Computed values

bare Ir(111), band of the wag of CH2 bonded to two C (2 modes per cell) at the reacting site after the step Ru(EtCp)2 → C14H17Ru* + H* (Ru(EtCp)2 dissociates at a C-H bond of an ethyl's CH3), 1.0 nm² cell by r2SCAN+rVV10 (remark: the product may have lower forms) → relative weight of the specified vibration in the band 58 %
pristine Mo(110), band of the skeletal bend at N bonded to two C and two Mo (mixed with the rock of CH3 bonded to N; symmetric Mo-N stretch of N bonded to two C and two Mo; one mode per cell) at the reacting site before the step NMe2* + H* → HNMe2 (earlier: HNMe2 dissociates at a bond to H), 1.1 nm² surface cell by r2SCAN+rVV10 → relative weight of the specified vibration in the band 48 %